{"compound": "splitting of a free AlHBr molecule into neutral AlBr and H fragments", "method": "PBE0-D3(BJ)//ωB97X-D3(BJ)", "remark": "not checked against measurements", "BDE at 0 K [eV]": 1.56}